Computed values

## layered LiNbO2, Ni replacing Nb (Ni_Nb), 1-in-8 replacement
r2SCAN results
energy of substitution: 4.47 eV

## Fe4Pt2Pd2Ni in C2/m, (100) surface, 10.7 Å film
r2SCAN results
electronic density of states near the Fermi level (within about 0.2 eV): 0.666 states/eV per atom
spin polarization ratio near the Fermi energy: -54.81 %
maximum local spin moment: 3.318 μB

## CsAuC2 in P4/mmm, (110) facet, 10.0 Å thin film
PET-MAD-S 1.6 (machine-learned potential) results
γ_surf: 0.16 J/m2

## Sc5SeS5 in C2/m, (100) surface, 10.9 Å film
HSE06 results
remark: doubtful: it includes the strain energy of another functional's geometry
γ_surf: 1.46 J/m2

## La2YO3 in P-3m1, neutral vacancy on the Y sublattice (V_Y), 24-atom supercell, referenced to the pure elements
BEEF-vdW results
remark: doubtful: it includes the strain energy of another functional's geometry
formation enthalpy: 1.52 eV

## ZrFeNiSi2 in I-4m2, (100) facet, 3.7 Å thin film
r2SCAN results
γ_surf: 2.35 J/m2

## Cs2OsO2F4 in C2/m
HSE06 results
calculated VBM–CBM gap: 3.24 eV

## Li3Zn5Ag6 in Amm2
PET-OMAD-S (machine-learned potential) results
heat of formation: -0.15 eV/atom

## Mg3Al2Si3O12 in Ia-3d
PBEsol+D3(BJ) results
calculated largest energy gap near the Fermi level: 5.156 eV
calculated energy gap between occupied and unoccupied states: 5.156 eV
expt.: band gap = 8.7 eV (pyrope, 300 K, normal-incidence specular reflectance)

## SrMgAu5 in I-4m2, (100) facet, 10.7 Å thin film
r2SCAN results
work function: 4.36 eV

## Rh3Bi2S2 in R-3m, neutral vacancy on the Bi sublattice (V_Bi) (6-fold site), 28-atom supercell, referenced to the pure elements
PET-OMat-S (machine-learned potential) results
formation enthalpy: 1.30 eV

## Ba3Au in Cmcm, (110) facet, 12.6 Å thin film
r²SCAN+rVV10 results
work function: 2.45 eV

## Cu2HgSiSe2Te2 in Fmm2, (110) facet, 11.8 Å thin film
r²SCAN+D3(BJ) results
work function: 5.43 eV

## AgInHfS3 in Cmcm, (110) facet, 3.5 Å thin film
PBEsol results
γ_surf: 0.80 J/m2

## ZrSc3Ir6In4 in Pm
r2SCAN results
volume: 18.6 Å³/atom

## Ba10Sr5O13Br2 in P1, far pair
PBEsol results
pair binding energy (negative = bound): 0.186 eV

## Y4CS3 in I4/mmm
PET-OMat-S (machine-learned potential) results
arithmetic mean of the Voigt and Reuss shear moduli: 59.96 GPa
E_VRH: 148.3 GPa
elastic stiffness constant C11: 228.8 GPa
elastic stiffness constant C12: 28.31 GPa
elastic stiffness constant C13: 32.45 GPa
elastic stiffness constant C33: 202.5 GPa

## NpSbSe in P4/nmm
PBEsol results
electronic density of states near the Fermi level (within about 0.4 eV): 2.029 states/eV per atom
spin polarization ratio near the Fermi energy: 89.27 %
maximum local spin moment: 3.526 μB

## LaThPt4Si4 in C2/m, neutral O interstitial (O_i), supercell of 30 atoms
r²SCAN+rVV10 results
electronic density of states near the Fermi level (within about 0.4 eV): 0.426 states/eV per atom

## ScCu2Al3 in P6/mmm, neutral Sc-on-Cu antisite, 36-atom cell, from the pure elements
AM05 results
remark: doubtful: it includes the strain energy of another functional's geometry
formation enthalpy: 1.81 eV

## In2GaAl2Sb5 in I-4m2
MS0 results
CBM effective mass: 0.05 m_e

## Ag2CoIrTe4 in P2/m
MS0 results
remark: doubtful: it includes the strain energy of another functional's geometry
enthalpy of mixing ΔH_mix from the R-3m end members AgIrTe2 and AgCoTe2: 5.901 meV atom⁻¹

## Cs2MnZnF6 in Fm-3m
HSE06 results
calculated largest energy gap near the Fermi level: 4.998 eV
calculated energy gap between occupied and unoccupied states: 4.998 eV
maximum local spin moment: 4.510 μB

## Sc3ZnAl3Si2 in P-62m, (10-10) facet, 11.6 Å thin film
r2SCAN results
work function: 3.34 eV

## In5GaPSb5 in Cm, Ge replacing In (Ge_In) (site 1 of 5), 1-in-15 replacement
PBEsol results
remark: doubtful
energy of substitution: 0.68 eV

## rock-salt ScN in Fm-3m, neutral C interstitial, 32-atom cell, N-rich
PET-MAD-S 1.6 (machine-learned potential) results
formation enthalpy: 5.20 eV

## W2RuPt in I4/mmm
BEEF-vdW results
electronic density of states near the Fermi level (within about 0.2 eV): 0.466 states/eV per atom
average vF: 6.726 10⁵ m/s

## Y2C3N6 in P-1
WC results
calculated largest energy gap near the Fermi level: 2.378 eV
calculated energy gap between occupied and unoccupied states: 2.378 eV

## Rh8Pt, (110) film, about 11 Å thick ({100} on the underlying cubic axes), with Au for the outermost Rh
EV93 results
work function: 4.54 eV

## CsCl-type BeCu
r2SCAN results
heat of formation: -0.12 eV/atom

## CdF2 in P42/mnm, (110) facet, 14.5 Å thin film
HSE06 results
γ_surf: 0.41 J/m2

## TiNiSi-type YPdAl
HSE03 results
electronic density of states near the Fermi level (within about 0.4 eV): 0.428 states/eV per atom